DFT results

We ran rev-vdW-DF2//r2SCAN+rVV10 on the reaction [C3H7O]* + Ru(EtCp)2 → EtCp* + [C3H7O]Ru(EtCp) (Ru(EtCp)2 = bis(ethylcyclopentadienyl)ruthenium) at a full inhibitor layer of isopropanol (bound by iPrOH → C3H7O* + ½ H2; 3.8 per nm²) on bare ruthenium(0001) (slab cell with a surface area of 1.57 nm²) (remark: not checked against measurements; from a constrained structure, not a true saddle; the products lie above the transition state; the top may be a constrained point on the way into the layer) and found that its transition-state energy (relative to the separated reactants) is 1.83 eV. We ran HSE06-D3(BJ)//r2SCAN+rVV10 on the reaction Mo(CO)6 → Mo(CO)5* + CO at a full inhibitor layer of 1,2,4-triazole (bound by triazole + OH* → C2H2N3* + H2O; 2.7 per nm²) on amorphous Al2O3 with 7.2 OH per 100 Å² of surface (slab cell with a surface area of 1.11 nm²) (remark: not checked against measurements; one patch of a glass that a learned potential made; the slab has a lower form) and found that its transition-state energy (relative to the separated reactants) is 0.75 eV, its activation barrier (from the adsorbed state) is 1.60 eV, its reaction energy (from the separated reactants to the adsorbed products) is 0.25 eV and its reaction energy (from the separated reactants to the separated products) is 0.53 eV.